Computed values

When Bi2MgO6 in P-31m is calculated with DD-RSH-CAM with spin-orbit coupling, the calculated excess of the least direct gap over the band gap by DD-RSH-CAM is 0.00 eV.

When Cu2ZnHfTe4 in I-4 is calculated with DD-RSH-CAM with spin-orbit coupling, the calculated excess of the least direct gap over the band gap by DD-RSH-CAM is 0.39 eV.

When B1 CaPo is calculated with DD-RSH-CAM with spin-orbit coupling, the calculated excess of the least direct gap over the band gap by DD-RSH-CAM is 0.30 eV.

When Zn5P2Se2 in P-4m2 is calculated with DD-RSH-CAM with spin-orbit coupling, the calculated excess of the least direct gap over the band gap by DD-RSH-CAM is 0.00 eV.